formula  symmetry  system  theory  remark  result
a shorted capacitor of tetragonal (P4mm) BaTiO3 (001) between Ag(001) electrodes  -  17 cation planes thick, ending in BaO, fcc Ag strained to fit the film, abrupt single-domain model  PBEsol on r²SCAN+rVV10 geometries  the same calculation in r2SCAN+rVV10 missed its lab check; sensitive to the k-mesh; includes any change in the interface's bonding  n-type SBH difference between polarization states (away from minus toward the electrode) 0.69 eV
(111) CaF2 surface  -  reaction Ca(acac)2* → Ca vacancy + Ca(acac)2(g) at a top Ca atom (originally bonded to 7 F), 1.52 nm² cell  RPBE//r²SCAN+rVV10  not checked against measurements; crowded by its periodic images  energy to desorb the etch product 1.49 eV
interstitial O near the interface of amorphous HfO2 on amorphous SiO2  -  1.8 Å into the amorphous HfO2 from interface 2, bonded to 4 Hf at charge +2, bonded to 2 Hf + 1 Si at charge -2  TASK  one site in one model; includes a wider rearrangement of the stack; the defect moves or rebonds away from this site; not converged with the cell's size; its depth differs with its charge; the same calculation in HSE06 missed its lab check  thermodynamic transition level ε(0/-2) relative to the valence band maximum of amorphous HfO2 0.89 eV
polar orthorhombic (Pca21) HfO2 with Ba on 3.12% of the cation sites and compensating vacancies on 1.56% of the O sites  -  (111) film at +1% biaxial strain, one quasi-random Hf31BaO63 cell, uniform polarization reversal through the tetragonal structure  HSE06 on r²SCAN+rVV10 geometries  not checked against measurements; the tetragonal structure is distorted  barrier height for polarization switching 72.6 meV per formula unit
BPSG with an atomic ratio B:P:Si = 3:2:14 (modeled as Si28B6P4O75)  -  reaction Si-O + NH3 → Si-NH2 + H-O of one molecule with one Si-O bond, at one 1.63 Å bond picked for a low transition state, with the attacked Si bonded to 4 O, and the leaving O to 1 P and 1 Si at an angle of 151° to the bond  PBE0-D3(BJ) on r²SCAN+rVV10 geometries  the same calculation in r2SCAN+rVV10 missed its lab check on reaction energies; the glass is a bond-switching model  energy of reaction from the separated gas molecule and glass, negative when energetically favored -0.03 eV
(101)-oriented TiO2/ZrO2 superlattice in the rutile structure  -  1 and 1 cation planes in turn, stress-free, space group Pc  r²SCAN+rVV10  not checked against measurements  ECoN(Zr) 6; largest deviation of Zr from its ideal lattice site 0.02 angstrom; largest deviation of O from its ideal lattice site 0.12 angstrom
the gas-phase ion-pair formation e⁻ + HfCl3(OMe) → HfCl3⁻ + OCH3⁺ (rearranged) + e⁻  -  -  r²SCAN-D4//ωB97X-D3(BJ)  not checked against measurements  minimum energy thermochemically required for the reaction at 0 K 11.52 eV
Zn-doped anatase TiO2 with 1 Zn substituting for Ti and 1 oxygen vacancy per 12 formula units  -  lowest arrangement found, stress-free, space group Cm  r²SCAN+rVV10  not checked against measurements  average distance from Ti to its bonded neighbors 1.928 angstrom; ECoN(Ti) 5.6; average distance from Zn to its bonded neighbors 1.985 angstrom; ECoN(Zn) 4.3
Al self-diffusion along the Σ5 (210)[001] symmetric tilt grain boundary in fcc Al  -  -  PBEsol  the same calculation in r2SCAN missed its lab check; may depend on the cell's width  activation energy in the easiest direction minus the bulk value -0.88 eV
ZrO2:Si (Pca2₁, Si on 6.25% of cation sites)  -  (111) film at 0% biaxial strain, one quasi-random Zr30Si2O64 cell, lowest unconstrained path found for polarization reversal in 32 formula units  HSE06 on r²SCAN+rVV10 geometries  -  calculated band-gap energy (at the transition state) 5.64 eV
monoclinic HfO2  P2_1/c  Ru replacing Hf, net spin 2 μB at charge +2 and 3 μB at charge +1  HISS  a lower electronic state was found; the host also self-traps holes; such barriers missed their lab check, and real ones can be far lower  Eb,p (classical, CC diagram, q = +1 before capture) 0.13 eV; ΔEb for h⁺ capture (Marcus), initial charge state +1 0.12 eV
an isolated pair of neutral N and W atoms  -  lowest electronic state found  scalar-relativistic r²SCAN  -  splitting between the two lowest-energy electron configurations found (R = 1.5 Å) 0.72 eV
a-InGaZnO4 (cooling rate 270 K/ps)  -  O atom (bonded to 1 In and 2 Ga; 3.91 Å from the defect) at interstitial H (charge +1; as a hydroxyl; nearest metals Ga at 2.5 Å, In at 2.7 Å, Zn at 3.0 Å, In at 3.2 Å and Ga at 3.6 Å)  HSE06 on r²SCAN geometries  such values missed their lab check; a learned potential made the glass  C_Q(¹⁷O) 5.16 MHz
β-Si3N4(0001) bearing 6.0 NH2 groups and 6.0 NH groups per nm²  -  reaction N-MoF5* + NH3 → N-MoF4(NH2)* + HF (co-reactant's ligand exchange; following N-H* + MoF6 → N-MoF5* + HF; the grafted Mo is bonded to one N of the surface; one surface proton has also moved), 1.50 nm² cell  transition-state theory on RPBE//r²SCAN+rVV10  r2SCAN+rVV10 missed its lab check on barriers; the products lie above the transition state; the saddle may be that of another motion  log10 r (r in s⁻¹ per free site), from the gas phase at 1 Torr and 100 °C -11.5; log10 r (r in s⁻¹ per free site), from the gas phase at 1 Torr and 200 °C -9.0; log10 r (r in s⁻¹ per free site), from the gas phase at 1 Torr and 300 °C -7.3; log10 r (r in s⁻¹ per free site), from the gas phase at 1 Torr and 400 °C -6.1
gas-phase reaction Al(N(CH3)2)(CH3)2 → AlH(CH3)2 + CH3NCH2  -  -  transition-state theory on CCSD(T)//PBE0-D3(BJ) with Lindemann falloff  the same calculation in ωB97M-V missed its lab check on main-group rates; the saddle lies below the separated products  lg(k/s⁻¹) at 300 °C in 100 Pa of N2 -2.0
2H-MoSe2 (P63/mmc) with Nb on 12.5% of the Mo sites (2.0×10²¹ cm⁻³)  -  bulk layered crystal, periodic array of neutral dopants, at the undoped r2SCAN+rVV10 lattice, no spin-orbit coupling  r²SCAN on r²SCAN+rVV10 geometries  not checked against measurements  host-core-aligned shift of the valence band maximum (VBM) with doping 0.178 eV; Bloch spectral weight of the VB edge 93 %; fraction of the valence band edge state on niobium 9.6 %; CBM shift upon doping, with host-core alignment 0.094 eV; spectral weight retained by the conduction band edge 94 %; Nb character of the CBM 2.2 %